At the HSE06 level, a vacant As site near the interface of Al2O3 with As-terminated GaAs(001) (3.6 Å into the GaAs from interface 1, the upper As-terminated (001) face of GaAs against Al2O3, at a site bonded to 4 Ga) (remark: one site in one model; shallow levels aren't counted; includes a wider rearrangement of the stack; the defect moves or rebonds away from this site) shows a stable defect charge at E_F − E_V = 0, with E_V that of GaAs of 1 e and an equilibrium charge state with E_F at the conduction band edge of GaAs of -3 e.
At the HSE06 on r2SCAN+rVV10 geometries level, monoclinic (P21/c) Hf0.5Zr0.5O2 (clamped to the polar phase's (101) plane at +3% biaxial strain, in its own lowest orientation, one quasi-random Hf16Zr16O64 cell) (remark: not checked against measurements) shows a highest occupied level relative to that of the polar Pca2_1 film, aligned at the anions of -0.24 eV and an E_CBM − E_CBM(polar Pca21 film), aligned at the anions of 0.00 eV.
At the HISS level, V_N-Fe_Ga in GaN (total spin moment of 5 μB in the +1 charge state and 4 μB in the 0 charge state) (remark: such values missed their lab check) shows a relaxation energy in charge state +1, from the equilibrium geometry of charge state 0 of 0.56 eV, a Huang-Rhys parameter for charge state +1, from the relaxed geometry of charge state 0 of 12, an effective phonon frequency ħΩ for charge state +1 in the +1/0 configuration coordinate diagram of 40 meV, a relaxation energy in charge state 0, from the equilibrium geometry of charge state +1 of 0.56 eV, a Huang-Rhys parameter for charge state 0, from the relaxed geometry of charge state +1 of 13 and an effective phonon frequency ħΩ for charge state 0 in the +1/0 configuration coordinate diagram of 38 meV.
At the ωB97M-V/C-PCM//B3LYP-D4 level, the wet-etch step in which aqueous F⁻ together with NH4⁺ breaks the Si-Ge bond of SiH(GeH3)(OH)-GeH3 (cluster model for SiGe) (associative route in 1 M pre-associated etchant with 3 extra explicit solvent waters) (remark: this method missed its lab check) shows a Gibbs free energy of association of the separated reactants into the reactant complex at 25 °C of 22.2 kJ mol⁻¹, a G_rel of the 1st intermediate (adduct, T = 25 °C, referenced to separated reactants) of 28.8 kJ mol⁻¹, a ΔG(isolated reactants → transition state 2) for cleavage of the Si–Ge bond at 25 °C of 43.8 kJ mol⁻¹, a Gibbs free energy change at 25 °C from the separated reactants to the second intermediate, with the bond broken and a new group bonded to the central atom of 26.8 kJ mol⁻¹, a free energy of the H-transfer transition state TS3 relative to the isolated reactants at 25 °C of 27.3 kJ mol⁻¹ and a Gibbs free energy of the product complex relative to the separated reactants at 25 °C of -54.3 kJ mol⁻¹.